Simulation summary

Q: What does HSE06@PBE give for a sheet of ordered MoS<sub>0.5</sub>Se<sub>1.5</sub> [No. 8] (2 layers thick)?
A: The calculated electronic band gap is 1.5 eV.